{"compound": "Ba2YCu3O7", "space_group": "Pmmm", "method": "r2SCAN+D3", "site-resolved spin magnetic moment of Cu [Bohr magnetons]": 0.40}
{"compound": "CuB2O4", "space_group": "I-42d", "method": "r2SCAN0", "site-resolved spin magnetic moment of Cu [Bohr magnetons]": 0.80}
{"compound": "CuSiO3·H2O", "space_group": "R-3", "method": "rev-vdW-DF2", "site-resolved spin magnetic moment of Cu [Bohr magnetons]": 0.60}
{"compound": "BaTm2CuO5", "space_group": "Pnma", "method": "DFT (LDA)", "remark": "4f moments left out", "site-resolved spin magnetic moment of Cu [Bohr magnetons]": 0.51}